Simulation summary

HISS gives Ga on As's site near the interface of Al2O3 on cation-terminated In0.5Ga0.5As(001) (0.7 Å into the In0.5Ga0.5As from interface 2, the lower cation-terminated (001) face of In0.5Ga0.5As against Al2O3, at a site bonded to 2 Ga + 2 In) (remark: one site in one model; includes a wider rearrangement of the stack; the defect moves or rebonds away from this site; not converged with the cell's size; the same calculation in HSE06 missed its lab check) a (+2/0) charge transition level above the VBM of In₀.₅Ga₀.₅As of 0.70 eV.